Experiment gives unstrained BaO (NaCl type, Fm-3m) a smallest direct gap of 3.98 eV (single crystal, 2 K, direct gap at X point). DFT (r2SCAN) predicts that rock salt BaO (Fm-3m) ([001] axis strained by +2.4%, remaining dimensions unchanged) has a calculated minimum direct energy gap of 2.383 eV.
r²SCAN+SOC gives BeZn4SeTe4 (Imm2) a calculated band gap Eg of 1.75 eV.
hybrid DFT (HSE06) gives NaLi3B2F10 (C2/m) a longest F–X distance (X = first-shell neighbor) of 1.973 Å.
DFT (LDA) predicts that HgScAu2Si2 (P-6m2) (+1.5% biaxial strain in the (0001) plane) has a mean atomic volume of 17.7 Å³/atom.